r²SCAN run on SbF3 [P2_12_12_1, #19] finished: ΔEf = -2.5 eV atom⁻¹ [expt.: SbF3 (orthorhombic, Ama2): formation enthalpy = -915.5 kJ/mol (298 K)]
r²SCAN run on L21 Cu2MnIn finished: ΔEf = -0.1 eV atom⁻¹